1. stibioclaudetite (SbAsO3): PBEsol+D3(BJ) (remark: doubtful: it includes the strain energy of another functional's geometry) energy of mixing from As2O3 and Sb2O3 in the P21/c structure -33.25 meV/atom